Simulation summary

LAK on r2SCAN geometries gives an O atom (bonded to 3 Ga; 3.84 Å from the defect) at interstitial H (charge +1; as a hydroxyl; nearest metals In at 2.4 Å, Ga at 2.4 Å, Ga at 2.5 Å, In at 2.6 Å and In at 3.8 Å) in amorphous indium gallium oxide with an atomic In:Ga ratio of 1:1 (remark: such values missed their lab check; a learned potential made the glass) a quadrupole coupling C_Q of ¹⁷O of 6.47 MHz.
RPBE on r2SCAN+rVV10 geometries predicts that a shorted capacitor of polar (Pca21) Hf0.5Zr0.5O2 (001) between Ti-ended TiN(111) electrodes (8 cation planes thick, ordered alloy, rock-salt TiN strained to fit the film, abrupt single-domain model, polarization counted from cubic fluorite, with Y in place of all the outermost cations and 1/2 O removed for each outermost cation at its top interface, at the top electrode) (remark: the same calculation in r2SCAN+rVV10 missed its lab check; includes any change in the interface's bonding) has a change in the electron barrier on polarization switching (pointing away from the electrode minus toward it) of 1.22 eV.
TASK on r2SCAN geometries gives P-doped CdTe (F-43m, 9.0×10²⁰ cm⁻³, 6.25% of Te sites substituted) (periodically arranged neutral impurities, cell dimensions from r2SCAN+rVV10 for the undoped crystal, no spin-orbit interaction) (remark: the same calculation in HSE06 missed its lab check) a rise of the absorption edge of 0.300 eV, an optical effective mass of the holes of 0.648 m_e and a unscreened plasma energy of 1.39 eV.
r2SCAN gives an O atom (bonded to 1 In, 1 Ga and 1 Zn; 3.88 Å from the defect) at interstitial H (charge -1; as a hydroxyl; nearest metals Ga at 2.3 Å, In at 2.6 Å, In at 2.8 Å, In at 2.8 Å and Ga at 3.0 Å) in amorphous In-Ga-Zn-O (In:Ga:Zn = 3:1:2) (remark: not checked against measurements; a learned potential made the glass; it may ionize in a larger cell; metals trap two of the electrons, and in HSE06 such forms are almost never as stable as charge +1; without the cell's charged background, about 0.2 eV higher per unit of positive charge; with the core hole its sign may differ) an initial-state O 1s binding-energy shift (relative to its element's mean in the defect-free film) of 0.30 eV and an initial-state O 1s binding-energy shift (relative to the same atom without the defect) of 0.16 eV.
r2SCAN predicts that an O atom (bonded to 3 Ga; 2.58 Å from the defect) at an O vacancy with two H 3.9 and 4.1 Å away (charge 0; as two H on metals; the missing O was bonded to 3 Ga; the metals nearest to the vacant site are Ga at 2.1 Å, Ga at 2.1 Å, Ga at 2.8 Å, Ga at 2.9 Å and Ga at 2.9 Å) in amorphous In-Ga oxide (In:Ga = 1:5) (remark: such values missed their lab check; a learned potential made the glass; includes a lasting rearrangement of the glass) has a quadrupole coupling C_Q of ¹⁷O of 5.19 MHz and a field-gradient asymmetry η of 0.58.
HSE06 predicts that a Sr dopant on a Zr site complexed with a Ge dopant on a Zr site in m-zirconium(IV) oxide (charge -1, spin 1/2, about C1 symmetry, nucleus: O with 1 Ge at 1.85 Å, 1 O at 2.12 Å, 1 Zr at 2.17 Å and 1 Sr at 2.54 Å, 2.12 Å from the atom with the most spin) (remark: this charge is never the stable one) has a principal ¹⁷O hyperfine value (smallest in size) of 10.6 MHz, a principal ¹⁷O hyperfine value (middle in size) of 11.9 MHz, a principal ¹⁷O hyperfine value (largest in size) of -222 MHz and a core-polarization part of the isotropic ¹⁷O hyperfine coupling of 67.1 MHz.
HSE06-D3(BJ)//r2SCAN+rVV10 gives the reaction O-SiMe(NMe2)2* + NH3 → O-SiMe(NH2)(NMe2)* + HNMe2 (co-reactant's ligand exchange; following O-H* + SiMe(NMe2)3 → O-SiMe(NMe2)2* + HNMe2; the grafted Si is bonded to one O of the surface) on OH-terminated α-cristobalite SiO<sub>2</sub>(101) with 4.9 OH nm⁻² as single silanols (simulation box cross-sectional area: 1.63 nm2) a lowest unoccupied level of the slab (after the step, with any gaseous product gone, relative to vacuum) of -0.85 eV.
PBEsol predicts that Zn in an interstitial position in α-calcium difluoride (ground-state configuration along the migration path) (remark: a rival form or path lies close; not checked against measurements) has an isotropic principal value of the elastic dipole (positive if it expands the crystal) (charge +2, Fermi level at the valence band top) of 9.0 eV.